First-principles data

crystal, space group, system, functional, remark, Fermi velocity averaged over the Fermi surface [10⁵ m/s]
Mg2ZnIn, "Cmmm, No. 65", at the lattice parameters of Mg2AuIn, vdW-DF3-opt1, doubtful, 9.763